Formula & Symmetry & System & Functional & Remark & Result \\
\hline
Au & Fm-3m & in tension along [100], other stresses relaxed & RPBE & not checked against measurements; in r2SCAN an instability sets in before the peak & critical engineering strain εc at peak tensile stress 30 % \\
Σ21 (4-21)[11-2] symmetric tilt grain boundary in rock-salt MgO & - & - & DFT-r2SCAN & from thin grains and few k-points, so it can be tenths of an eV off & theoretical band gap Eg 4.04 eV \\
tetragonal TiAl & P4/mmm, tetragonal & unsupported nanowire of diameter 0.45 nm with its axis along [100], made, indices of the four-atom cell, 4 atoms per repeat, as Al2Ti2 & RPBE on rescaled r2SCAN geometries & - & maximum atomic magnetic moment 0.83 μ_B; lowest site magnetic moment (largest moment taken as positive) -0.04 μ_B; summed site magnetic moments Σm_i per 4-atom cell 1.58 μ_B \\
(032) twin boundary in the C54 phase of TiSi2 & - & cell axes named in order of increasing length, a, b, c & DFT-r2SCAN & - & minimum Si-Si distance 2.38 angstrom; minimum Si-Ti distance 2.51 angstrom; minimum Ti-Ti distance 2.65 angstrom \\
interstitial H near the interface of pseudomorphic Ge on Si(001) & - & 2.7 Å into the Si from interface 1, bonded to 1 Ge + 1 Si at charge +1, bonded to 1 Si at charge -1 & HISS & one site in one model; its depth differs with its charge; the same calculation in HSE06 missed its lab check & effective electron correlation energy, U_eff, of the defect in charge state 0 -0.52 eV \\
reaction Ni(tmeda)Cl2* → Ni(CH3N(CH2)CH2CH2N(CH3)CH3)Cl2* + H* on Al/Ni-terminated NiAl(110) & - & tmeda: tetramethylethylenediamine & harmonic transition-state theory on optB88-vdW//rev-vdW-DF2 & the same calculation in rev-vdW-DF2 missed its lab check on barriers; the barrier may be too low, as DFT didn't follow the whole path & log10 of the forward rate coefficient in s⁻¹ at 200 °C -1.1; log10 of the forward rate coefficient in s⁻¹ at 300 °C 1.3; log10 of the forward rate coefficient in s⁻¹ at 400 °C 3.0; 300 °C reverse rate constant per site at unit coverages, log10(k/s⁻¹) -0.7; log10 of the reactive sticking coefficient at 300 °C -0.5 \\
CO adsorbed on monolayer WS2 (freestanding) & - & molecularly adsorbed at 0.72 per nm² & r2SCAN+rVV10 & not checked against measurements & adsorption energy, defined as E(adsorbate/surface) − E(surface) − E(free adsorbate) -0.10 eV \\
clean tetragonal SrTiO3(001) with TiO2 as the outermost layer & - & etch step CF4(g) → CF2 (on 1 O) + 2 F (each on 1 Ti) (CF4 breaking its C-F bond), A = 1.21 nm² per surface cell & transition-state theory on r2SCAN+rVV10 & not checked against measurements & log10 of the reaction rate per free site (s⁻¹) from the gas at 1 Torr and 25 °C -27.0; log10 of the reaction rate per free site (s⁻¹) from the gas at 1 Torr and 250 °C -14.7; log10 of the reaction rate per free site (s⁻¹) from the gas at 1 Torr and 600 °C -7.9; log10 of the rate constant (s⁻¹) from the adsorbed state at 25 °C -21.9; log10 of the rate constant (s⁻¹) from the adsorbed state at 250 °C -7.5; log10 of the rate constant (s⁻¹) from the adsorbed state at 600 °C 0.2 \\
amorphous In-Ga oxide (In:Ga = 3:1) & - & O atom (bonded to 3 In at 2.06 to 2.11 Å) (the lower in coupling of 2 such), defect-free, quenched sample 2 & DFT-r2SCAN & such values missed their lab check; a learned potential made the glass & ¹⁷O quadrupole coupling C_Q (eQV_zz/h) 5.10 MHz; EFG asymmetry parameter η 0.61 \\
4H-SiC & - & Au at the C position (AuC), 4H phase, 1×10²⁰ cm⁻³ defects on C h sites, charge state +3, without free-carrier scattering & HSE06 (partly with r2SCAN force constants) + T-matrix and Boltzmann transport & the same calculation in r2SCAN missed its lab check on dopants that give free carriers; the defect's scattering is probably a little low; from a small supercell, whose images affect the defect strongly & ⟨τph-def⁻¹⟩ at 2 THz (IFC perturbation only) 0.43 ns⁻¹; ⟨τph-def⁻¹⟩ at 3 THz (IFC perturbation only) 3.0 ns⁻¹; ⟨τph-def⁻¹⟩ at 4 THz (IFC perturbation only) 30 ns⁻¹; ⟨τph-def⁻¹⟩ at 6 THz (IFC perturbation only) 72 ns⁻¹; ⟨τph-def⁻¹⟩ at 8 THz (IFC perturbation only) 110 ns⁻¹; ⟨τph-def⁻¹⟩ at 12 THz (IFC perturbation only) 110 ns⁻¹ \\
Si-I & - & substitutional Au atom paired with a substitutional C atom (AuSi–CSi), charge -1, spin 1, about C3v symmetry, nucleus: Si with 4 Si at 2.35 to 2.37 Å, 3.82 Å from the atom with the most spin, mean of 6 alike & PBEsol on HSE06 geometries & the isotropic part lacks core polarization & isotropic hyperfine constant a(²⁹Si) -10.7 MHz; ²⁹Si dipolar hyperfine coupling T (A∥ = a_iso + 2T) -1.73 MHz \\
monoclinic HfO2 & - & La at the Hf position paired with H at an interstitial site (La_Hf–H_i), charge -1, spin 1/2, about C1 symmetry, nucleus: La with 7 O at 2.24 to 2.48 Å and 1 H at 2.83 Å, part of the defect, 3.51 Å from the atom with the most spin & r2SCAN on HSE06 geometries & hardly checked against measurements for such a metal; this charge is never the stable one; the isotropic part lacks core polarization & ¹³⁹La Fermi contact hyperfine coupling -2.00 MHz; anisotropic ¹³⁹La hyperfine coupling constant b (A∥ = a + 2b) 0.83 MHz \\
Mg substituting for In near the a-HfO2/a-In3GaZn2O8 interface & - & a-In3GaZn2O8 side of interface 1, d = 3.2 Å & DFT-r2SCAN & one site in one model; shallow levels aren't counted & thermodynamically stable charge state with EF at the valence band maximum of amorphous In3GaZn2O8 1 e; stable defect charge for the Fermi level at the bottom of the conduction band of amorphous In3GaZn2O8 -1 e \\
gas-phase ion-pair formation e⁻ + Ta(NEt)H3 → TaH3⁻ + NEt⁺ (rearranged) + e⁻ & - & - & B2GP-PLYP-D3(BJ)//ωB97X-D3(BJ) & not checked against measurements & minimum energy thermochemically required for the reaction at 0 K 13.02 eV \\
amorphous phase of In-Ga-Zn-O with 1:2:1 cation stoichiometry & - & O atom (bonded to 1 In and 3 Ga; 3.91 Å from the defect) at an O vacancy holding two H (charge 0; as two H on metals; the missing O was bonded to 1 In, 2 Ga and 1 Zn; nearest metals Zn at 1.9 Å, Ga at 2.0 Å, In at 2.2 Å, Ga at 3.0 Å and Ga at 3.2 Å) & DFT-r2SCAN & not checked against measurements; a learned potential made the glass; includes a lasting rearrangement of the glass; with the core hole its sign may differ & O 1s XPS binding energy shift (initial-state approximation) referenced to the mean of all O sites in the defect-free film -0.24 eV; initial-state oxygen 1s core-electron binding energy minus that of the same atom without the defect 0.07 eV \\
Cu(111) with adsorbed CH & - & - & rev-vdW-DF2 & - & q_ads (Bader) -0.53 e; adsorbate-induced work function change, one adsorbate per 0.9 nm² -0.06 eV; highest harmonic wavenumber of the adsorbate 3009 1/cm \\
nonpolar Pbcn phase of HfO2 with 3.12% of the cations replaced by Y, 3.12% by Sc and 1.56% of the O atoms removed for charge neutrality & - & fully relaxed, single Hf30YScO63 SQS & r2SCAN+rVV10 & - & effective coordination number of Y 5.9; average bond length lav of Y 2.244 angstrom; effective coordination number of Hf 5.8; average bond length lav of Hf 2.079 angstrom; effective coordination number of Sc 4.9; average bond length lav of Sc 2.048 angstrom \\
α-cristobalite SiO2(101) with 4.9 single silanols per nm² & - & C atom (in C9H17HfN2O3; bonded to 3 H and N; one of 3 alike) of the adsorbed product of the step O-Hf(C5H5)(NMe2)2* + O3 → O-Hf(C5H5)(NMe2)(NMeCH2-OOOH)* (earlier: HfCp(NMe2)3 binds at O-H and loses NMe2 as HNMe2), coverage 0.61 per nm² & HSE06 ΔSCF on r2SCAN+rVV10 geometries & not checked against measurements; the product may have lower forms & XPS C 1s chemical shift referenced to C bonded to 3 H and one N in gaseous tris(dimethylamido)cyclopentadienylhafnium 0.52 eV \\
amorphous In-Ga-Zn oxide (In:Ga:Zn = 5:1:6) & - & O atom (bonded to 1 Ga and 3 Zn; 2.71 Å from the defect) at an O vacancy holding one H (charge -1; as H on metal; the missing O was bonded to 1 In, 1 Ga and 1 Zn; nearest metals Ga at 1.8 Å, Zn at 2.1 Å, In at 2.7 Å, In at 3.0 Å and Zn at 3.0 Å) & DFT-r2SCAN & such values missed their lab check; a learned potential made the glass; it may ionize in a larger cell; metals trap two of the electrons, and in HSE06 such forms are almost never as stable as charge +1; includes a lasting rearrangement of the glass & ¹⁷O quadrupole coupling C_Q (eQV_zz/h) -3.23 MHz; EFG asymmetry parameter η 0.43 \\
hydroxylated (0001) slab of wurtzite ZnO (bridging OH: 5.6 nm⁻²) & - & surface O atom (bonded to 2 H and Zn; donating 2 H bonds to O; 0.6 Å above the adsorbate-free surface's top heavy atom) beside intact adsorbed MoO2Cl2, coverage = 0.92/nm2 & PBEsol ΔSCF on r2SCAN+rVV10 geometries & its lab check passed, but had no case like this; the slab has an unscreened polarization field; partly dissociated, with a bond stretched by over 18%; the slab's own field lowers the top's lines by roughly 0.2 eV against the substrate's; a bond of the surface opens & O 1s core-level binding energy (CLBE, from the surface's pre-adsorption vacuum level, aligned to one measured peak) 536.01 eV; oxygen 1s core-electron binding energy shift (ΔCEBE) from the same level in the substrate 2.49 eV \\
amorphous phase of In-Ga-Zn-O with 2:1:3 cation stoichiometry & - & O atom (neighbours Ga at 1.79 Å (which has 4 O), In at 2.13 Å (5 O), In at 2.17 Å (4 O); 2.68 Å from the defect) at an O vacancy (charge 0; the missing O was bonded to 1 In, 2 Ga and 1 Zn; nearest metals Ga at 1.5 Å, In at 1.9 Å, Zn at 2.0 Å, Ga at 2.4 Å and In at 3.2 Å) & r2SCAN ΔSCF & not checked against measurements; a learned potential made the glass & oxygen 1s core-level binding energy minus its mean value in the film without defects -0.34 eV \\
self-standing TiO2(100) film of 10 cationic layers derived from the bulk brookite structure & - & clean slab, indexed to a 9.2 × 5.4 × 5.1 Å bulk cell & one-shot HSE06 on r2SCAN+rVV10 orbitals and geometries & not checked against measurements; the k-mesh can miss a band edge & mean ionization potential (IP) of the top and bottom surfaces 8.72 eV \\
SiCl2SiCl3(a) → SiCl3(a) + SiCl2(a) at the Si-terminated Mo3Si(110) surface & - & - & r2SCAN+rVV10//rev-vdW-DF2 & the same calculation in rev-vdW-DF2 missed its lab check & activation energy from the adsorbed reactant 0.45 eV \\
electron-attachment-induced fragmentation of vapor-phase TaH2Cl2 into TaHCl2⁻ and neutral H & - & - & B2GP-PLYP-D3(BJ)//ωB97X-D3(BJ) & not checked against measurements; a ground state's spin is unsure & minimum energy thermochemically required for the reaction at 0 K 1.93 eV \\
oxygen vacancy in amorphous In–Ga–Zn–O (In:Ga:Zn = 1:1:4) & - & site-averaged value & HISS & a learned potential made the glass; not checked against measurements; some of its traps are shallow in r2SCAN, and may ionise in a larger cell & E_CBM - E(2+/0) 0.27 eV; E_CBM − ε(+2/0), with any energy-lowering hop made in each charge state 0.14 eV; Ec − Et(+2/0), both charges kept at one site 0.48 eV \\
Pbcn-phase HfO2 with Al and Nb substituting 3.12% and 3.12% of the cations, respectively & - & fully relaxed, single Hf30AlNbO64 SQS & DFT-PBEsol & not checked against measurements & shortest axis of the pseudocubic unit cell 4.887 angstrom; middle pseudocubic lattice parameter 5.178 angstrom; largest pseudocubic lattice parameter 5.695 angstrom \\
body-centered cubic Nb & - & substitutional Al atom paired with a single vacancy (AlNb–VNb), in the lowest-energy configuration along its migration path & DFT-PBEsol & a rival form or path lies close; this method missed its lab check & P_min, lowest principal value of the elastic dipole tensor Pij (P > 0 for expansion) -12.9 eV; median of the three elastic dipole tensor eigenvalues (positive when the crystal tends to expand) -12.9 eV; largest principal value of the elastic dipole tensor (positive for lattice expansion) -9.3 eV \\
gas-phase reaction NbF5(OH2) → NbF5 + H2O & - & - & a collision-limit estimate on CCSD(T)//PBE0-D3(BJ) & not checked against measurements & upper bound on log10(k∞/s⁻¹) at 200 °C 7.7; upper bound on log10(k∞/s⁻¹) at 300 °C 9.1; upper bound on log10(k∞/s⁻¹) at 400 °C 10.2 \\
dissociative electron capture by gaseous Ta(SiCl3)Cl4 to give Ta(SiCl3)Cl3 + Cl⁻ & - & - & ωB97M-V//ωB97X-D3(BJ) & not checked against measurements & minimum energy thermochemically required for the reaction at 0 K 0.11 eV \\
a free-standing (101) film of 5 cation layers cut from tetragonal (P42/nmc) ZrO2 & - & indexed on a 3.6 × 3.6 × 5.2 Å cell, with 6 H2O taken up on each face per 45 Å² cell & r2SCAN+rVV10 & not checked against measurements & relative change in interlayer spacing from the bulk value for cation layers 1 and 2 (layer 1 at the surface, mean of the two faces) 1.0 %; relative change in interlayer spacing from the bulk value for cation layers 2 and 3 (layer 1 at the surface, mean of the two faces) 0.5 % \\
Ir(PF3)3(a) → Ir(PF3)2(a) + PF3(a), IrAl(110), Al/Ir termination & - & - & optB88-vdW//rev-vdW-DF2 & the same calculation in rev-vdW-DF2 missed its lab check; a lower path, on which other bonds change too, may exist & activation energy from the adsorbed reactant 0.65 eV \\
B2* → 2 B* on Ir(211) & - & - & r2SCAN+rVV10//rev-vdW-DF2 & the same calculation in rev-vdW-DF2 missed its lab check; the saddle has no imaginary mode on a rigid slab; the barrier may be too low, as DFT didn't follow the whole path & activation energy from the adsorbed reactant 0.26 eV \\